Simulation summary

With DFT-r2SCAN, we obtain for In2GaAlSb2As2 [P-4m2] (4 + 4 superlattice) a harmonic average of the effective mass of holes over crystal directions of 0.079 m_0.

With r²SCAN+D3(BJ), we obtain for CsRbCu2S4 [C2/m] (2 + 2 superlattice) (remark: doubtful) a harmonic average of the effective mass of holes over crystal directions of 3.589 m_0.